With rev-vdW-DF2, we obtain for the reaction Ru(C2H5)Cp(CO)2* → Ru(CH3CH)Cp(CO)2* + H* on Ru(10-15) precovered with 4.1 C2H5 per nm² (1.69 nm² cell) (remark: this method missed its lab check on clean surfaces' barriers; it binds differently on the clean surface) a difference in gas-referenced transition-state energy between the covered and clean surfaces (covered − clean) of 0.83 eV.
With rev-vdW-DF2, we obtain for the reaction IrCp(CO)2* → Ir(cyclo[CCHCHCHCH])(CO)2* + H* on Ir(100) (remark: it probably has a faster way to split) a C-H bond length in the transition state (breaking bond) of 1.37 angstrom, an imaginary frequency of the transition state (magnitude, rigid slab) of 432 1/cm, a Q_ads^TS (Bader, net) of -0.20 e and a ΔE_ZPE‡ for the forward reaction of -0.12 eV.
Calculations on a Zn atom (bonded to 4 O; to 5 O without the defect; 2.53 Å from the defect) at an O vacancy (charge 0; the missing O was bonded to 2 In and 2 Zn; nearest metals In at 1.5 Å, In at 2.0 Å, Zn at 2.5 Å, Zn at 2.9 Å and Zn at 3.0 Å) in amorphous In-Zn-O with In:Zn = 1:3 with HSE06 on r2SCAN geometries (remark: such values missed their lab check; a learned potential made the glass; includes a lasting rearrangement of the glass) yield a ⁶⁷Zn quadrupolar coupling constant C_Q of -16.3 MHz.
Calculations on the band of the skeletal bend at N bonded to two C, Hf and Zn (mixed with the skeletal bend at Hf bonded to three N and O; Zn-N stretch of N bonded to two C, Hf and Zn; one mode per cell) at the reacting site after the step Zn-O-H* + Hf(NMe2)4 → Zn-O-Hf(NMe2)3* + HNMe2 (earlier: ZnMe2 binds at O-H and loses Me as CH4, then H2O replaces the grafted group's Me with OH, releasing CH4) on Q³ α-cristobalite SiO₂(101) surface (4.9 SiOH nm⁻²) (A_cell = 1.6 nm²) with r2SCAN+rVV10 (remark: such values missed their lab check in r2SCAN+rVV10; the product may have lower forms) yield a harmonic vibrational frequency of 379 1/cm and a harmonic wavenumber ν̃ of the deuterated analogue (D instead of H) of 347 1/cm.
Calculations on the complex formed by sulfur replacing oxygen and barium replacing hafnium (S_O–Ba_Hf) in monoclinic hafnium(IV) oxide in P2₁/c (charge +1, spin 1/2, on the O site with 3 Hf at a mean 2.08 Å, about C1 symmetry, nucleus: Hf with 6 O at 2.02 to 2.22 Å and 1 S at 2.48 Å, 2.48 Å from the atom with the most spin) with HSE06 (remark: this charge is never the stable one) yield a spin density integrated over the atom's Voronoi cell of 0.003 electrons and a l = 1 component of the spin population in the atom's PAW sphere of -0.001 electrons.
With HSE06, we obtain for Mg on Al's site next to N on O's site in theta-Al2O3 in C2/m (in its lowest form at each charge) (remark: the supercell may bias an open shell's anisotropy; its two charges lie on unlike sites or axes; a charge isn't stable at this strain; not checked against measurements) a thermodynamic transition level ε(+1/0) relative to the valence band maximum under -2% biaxial strain in the (001) plane of 1.965 eV.
Calculations on the reaction Si-O + HCl → Si-Cl + H-O of one molecule with one Si-O bond in amorphous La2Si2O7 (at one 1.6 Å bond picked for a low transition state, with the attacked Si bonded to 4 O, and the leaving O to 1 Si and 2 La at angles of 95° and 116° to the bond, in the product) with r2SCAN+rVV10 (remark: a learned potential made the glass; other bonds change too; the molecule falls apart with no barrier; the attacked bond doesn't fully break) yield a separation between the Si under attack and the departing O of 1.69 angstrom, a distance between the attacked Si and the Cl of the molecule of 2.65 angstrom, an interatomic distance between the reacting molecule's Cl and the migrating H of 2.49 angstrom and a d(O_leaving–H_transferred) of 0.98 angstrom.
Calculations on La on Zr's site next to a vacancy of O in monoclinic ZrO2 in P21/c (charge -1, on the O site with 3 Zr at 2.05 to 2.16 Å, atom: Zr with 6 O at 2.05 to 2.31 Å, 2.2 Å from the defect) with r2SCAN (remark: the vacancy's electrons may be shared out unevenly) yield a ground-state q_Bader(Zr) of 2.20 e and a Bader charge difference Δq of Zr (defective minus pristine crystal) of -0.46 e.
With harmonic transition-state theory on rev-vdW-DF2, we obtain for the reaction Rh(hfac)(CO)2* → Rh(hfac)(CO)* + CO* on Rh(211) precovered with 5.6 CH3 per nm² (1.78 nm² cell, hfac: hexafluoroacetylacetonate) (remark: this method missed its lab check on clean surfaces' barriers; may be too fast, as any rise to the separated fragments isn't counted) a log₁₀ of the forward rate constant kf (s⁻¹) at 200 °C of 7.8, a log₁₀ of the forward rate constant kf (s⁻¹) at 300 °C of 8.5, a log₁₀ of the forward rate constant kf (s⁻¹) at 400 °C of 8.9 and a base-10 logarithm of the reaction probability per incident gas molecule at 300 °C, if not blocked by the layer of 0.0.
Calculations on the reaction CH2CH* → C2H2* + H* on Al-terminated NiAl(100) with RPBE//rev-vdW-DF2 yield an activation energy from the adsorbed reactant of 0.61 eV.
Calculations on Cu(Me-amd) adsorbed on Al/Cu-terminated η2-CuAl(001) (axes b < c < a) (Me-amd: N,N'-dimethylacetamidinate) with RPBE//rev-vdW-DF2 (remark: the same calculation in rev-vdW-DF2 missed its lab check) yield an energy of adsorption (negative = exothermic) of -3.09 eV and an E_f (vs. Cu(s), CH₄(g), NH₃(g), H₂(g)) of 4.88 eV.
With HSE06 ΔSCF on r2SCAN geometries, we obtain for an O atom (neighbours Zn at 1.90 Å (which has 4 O), In at 2.07 Å (4 O), In at 2.10 Å (6 O); 3.11 Å from the defect) at an O vacancy holding two H (charge 0; as two H on metals; the missing O was bonded to 3 In and 1 Zn; nearest metals In at 2.0 Å, In at 2.1 Å, In at 2.4 Å, Zn at 2.7 Å and In at 3.3 Å) in amorphous In-Zn-O with In:Zn = 2:1 (remark: not checked against measurements; a learned potential made the glass) an O 1s core-level shift (CLS) from the mean O binding energy in the pristine film of -0.35 eV.